Computed values

When Fe2CuAuO4 (space group P-6m2) (-2.4% biaxial strain in the (0001) plane) is calculated with SCAN+rVV10, the density of states within about 0.2 eV of the Fermi level is 0.341 states/eV per atom, the spin polarisation near the Fermi level is -55.72 %, the largest spin moment on one atom is 4.059 μB, the energy relative to the unstrained cell is 12.20 meV/atom and the mean in-plane stress, positive in tension is -6.654 GPa.

When TiHf3C3N (space group Amm2) is calculated with BEEF-vdW, the density of states within about 0.2 eV of the Fermi level is 0.198 states/eV per atom.

When Rh5Ta (space group Cmmm) is calculated with r2SCAN+SOC, the density of states within about 0.2 eV of the Fermi level is 0.749 states/eV per atom.

We ran DFT (PBEsol) on ordered MnSi0.5Ge0.5 (space group P21) (+1.6% biaxial strain in the (001) plane, other dimensions held) and found that its density of states within about 0.2 eV of the Fermi level is 0.736 states/eV per atom, its spin polarisation near the Fermi level is -37.02 %, its largest spin moment on one atom is 1.138 μB, its energy relative to the unstrained cell is 9.173 meV/atom and its mean in-plane stress, positive in tension is 7.372 GPa.

When NiPdCo2Fe6 (space group P4mm) is calculated with r2SCAN meta-GGA, the density of states within about 0.2 eV of the Fermi level is 0.499 states/eV per atom, the spin polarisation near the Fermi level is -53.00 % and the largest spin moment on one atom is 3.290 μB.

When AlGa2Ni4Y (space group R-3m) is calculated with DFT (PBEsol), the density of states within about 0.2 eV of the Fermi level is 0.484 states/eV per atom.

When Au3In2 (space group Fddd) is calculated with DFT (PBEsol) (remark: doubtful: it relaxed to a cell whose proportions differ from the given one's by over 8%), the density of states within about 0.2 eV of the Fermi level is 0.292 states/eV per atom and the energy relative to the P-3m1 structure is 74.67 meV/atom.

When Ti2ZnN (space group P63/mmc) is calculated with r2SCAN-L, the density of states within about 0.2 eV of the Fermi level is 0.538 states/eV per atom.

We ran DFT (PBEsol) on Cs2NaNbOCl5 (space group I4mm) (remark: doubtful: the average over energy may be far from the value at the Fermi level itself, and can even change the other way) and found that its density of states within about 0.2 eV of the Fermi level is 0.469 states/eV per atom.

We ran WC on ordered Mo0.5W0.5Al3 (space group C2/m) and found that its density of states within about 0.2 eV of the Fermi level is 0.532 states/eV per atom, its spin polarisation near the Fermi level is 0.73 % and its largest spin moment on one atom is 0.342 μB.

We ran vdW-DF-cx on Al6Ag2NiMo (space group Amm2) and found that its density of states within about 0.2 eV of the Fermi level is 0.333 states/eV per atom.

When Ni3Fe (space group I4/mmm) (on the lattice of FePd3) is calculated with DFT-LDA, the density of states within about 0.2 eV of the Fermi level is 1.278 states/eV per atom, the mean Fermi velocity is 2.079 10⁵ m/s, the spin polarisation near the Fermi level is -70.40 %, the largest spin moment on one atom is 3.046 μB, the magnetocrystalline anisotropy (positive for an easy axis) is -0.078 meV/atom and the magnetocrystalline anisotropy per volume (positive for an easy axis) is -0.921 MJ/m³. Measurements on unstrained Ni3Fe (Cu3Au type, Pm-3m) find an ordered moment of 2.97 μB (for Fe, ordered, neutron diffraction). Measurements on unstrained Ni3Fe (Pm-3m) find a magnetic anisotropy constant of -0.0025 MJ/m³ (slowly cooled, ordered).

When Fe4AlSi3 (space group P4/mmm) (-2.4% biaxial strain in the (100) plane) is calculated with HSE06 hybrid DFT, the density of states within about 0.2 eV of the Fermi level is 0.132 states/eV per atom.

We ran HSE06 hybrid DFT on hcp Fe (space group P63/mmc) (+1% uniaxial strain along [1-100]) and found that its density of states within about 0.2 eV of the Fermi level is 0.819 states/eV per atom, its mean Fermi velocity is 5.154 10⁵ m/s, its energy relative to the unstrained cell is 1.797 meV/atom and its uniaxial stress, positive in tension is 5.685 GPa.

We ran r2SCAN meta-GGA on Al5Mo4Ir (space group P4/mmm) and found that its density of states within about 0.2 eV of the Fermi level is 0.574 states/eV per atom, its elastic constant C11 is 395.3 GPa, its elastic constant C12 is 49.06 GPa, its elastic constant C13 is 144.3 GPa, its elastic constant C33 is 266.6 GPa and its elastic constant C44 is 93.81 GPa.

When Al2RhRu2Ta (space group P4mm) is calculated with DFT (PBEsol), the density of states within about 0.2 eV of the Fermi level is 0.484 states/eV per atom.

We ran DFT (PBEsol) on Au5Pt (space group P-62m) (-3% uniaxial strain along [1-100], other dimensions held) and found that its density of states within about 0.2 eV of the Fermi level is 0.322 states/eV per atom and its uniaxial stress, positive in tension is -9.727 GPa.

When Mo5Ti3 (space group P4/mmm) (-2.4% biaxial strain in the (110) plane) is calculated with r2SCAN+SOC, the density of states within about 0.2 eV of the Fermi level is 1.014 states/eV per atom, the energy relative to the unstrained cell is 13.70 meV/atom and the mean in-plane stress, positive in tension is -6.083 GPa.

We ran MS-B86bl on AlCo2Si2 (space group P-3m1) (+3.38% shear strain between [1-100] and [11-20]) and found that its density of states within about 0.2 eV of the Fermi level is 0.291 states/eV per atom.

When TaWCSi (space group R3m) is calculated with r2SCAN meta-GGA, the density of states within about 0.2 eV of the Fermi level is 0.694 states/eV per atom and the mean Fermi velocity is 4.373 10⁵ m/s.

We ran DFT (PBEsol) on Sn3Ga2In2 (space group P-1) and found that its density of states within about 0.2 eV of the Fermi level is 0.452 states/eV per atom.

When AlCuRuZr (space group F-43m) is calculated with DFT (PBEsol), the density of states within about 0.2 eV of the Fermi level is 0.603 states/eV per atom, the mean Fermi velocity is 4.348 10⁵ m/s, the shear modulus (Hill average) is 46.76 GPa, the Young's modulus (Hill average) is 128.5 GPa, the elastic constant C11 is 205.6 GPa and the elastic constant C12 is 152.4 GPa.

When Co7Si (space group Fm-3m) is calculated with BEEF-vdW, the density of states within about 0.2 eV of the Fermi level is 1.243 states/eV per atom, the spin polarisation near the Fermi level is -70.74 % and the largest spin moment on one atom is 1.660 μB.

When Al2PdPt3Y2 (space group P3m1) is calculated with revTPSS, the density of states within about 0.2 eV of the Fermi level is 0.518 states/eV per atom.